Computed values

orthorhombic BaY2MgO5 (Immm)
functional: r²SCAN
root mean square displacement (RMSD) of Mg along the crystallographic a axis at 298 K: 0.053 Å
rms displacement u_rms of Mg along [010] at T = 298 K: 0.097 Å
rms thermal displacement of Mg atoms parallel to c at 298 K: 0.077 Å
root mean square displacement (RMSD) of O along the crystallographic a axis at 298 K: 0.085 Å
rms displacement u_rms of O along [010] at T = 298 K: 0.088 Å
rms thermal displacement of O atoms parallel to c at 298 K: 0.082 Å

Bi4As2S3 (P-3m1)
functional: r2SCAN+rVV10
wavenumber shift per unit pressure of the highest-lying mode: 4.6 cm-1/GPa
Grüneisen constant of the highest-frequency vibration: 0.75
γ_min for phonon modes with ω ≥ 50 cm-1: 0.1
bulk modulus (K): 40 GPa

Na2Ta4O11 (R-3c)
functional: r²SCAN
static dielectric constant: 54

La2MnSbO7 (Imma)
functional: r2SCAN+U
remark: has imaginary modes; may be too low, without LO-TO splitting
maximum phonon frequency: 709 cm^-1